lead hafnate in R3m by r2SCAN -> E<sub>f</sub> -2.9 eV atom⁻¹
Sr2ScLaIr in P4/mmm by PET-MAD-S 1.6 (machine-learned potential) -> compression modulus 34 GPa
ordered Hf<sub>0.75</sub>Zr<sub>0.25</sub>C in Pm-3m by MS-PBEl -> average volume per atom 13 Å^3/atom
BaCu<sub>2</sub>O<sub>2</sub> in I4<sub>1</sub>/amd, [100], [001] shear strain component = +4.5% by HSE06 (remark: without LO-TO splitting) -> highest Γ-point phonon frequency 609 cm-1
HfZrAl in Pm by AM05 -> near-Fermi-level density of states (DOS, window half-width ≈ 0.4 eV) 0.787 states/eV per atom
ZrAlSe in P4/nmm by PET-OMat-S (machine-learned potential) (remark: without LO-TO splitting) -> highest Γ-point phonon frequency 365 cm-1
TiMnRhGe in F-43m, +0.8% biaxial strain parallel to (001) by MACE-MPA-0 (machine-learned potential) -> average volume per atom 14 Å^3/atom
SrCaLi2HfSe5 in Cm by rev-vdW-DF2 -> CBM effective mass 0.40 m_0
ZrV2C in Cmcm by mBEEF -> near-Fermi-level density of states (DOS, window half-width ≈ 0.2 eV) 0.741 states/eV per atom
MgNiP in I4/mmm by r2SCAN+rVV10 -> near-Fermi-level density of states (DOS, window half-width ≈ 0.2 eV) 0.232 states/eV per atom
LaPdGeO in P4/nmm by r2SCAN -> average volume per atom 18 Å^3/atom
HgBe<sub>3</sub>S<sub>2</sub>Se<sub>2</sub> in Cmm2 by r2SCAN -> CBM effective mass 0.20 m_0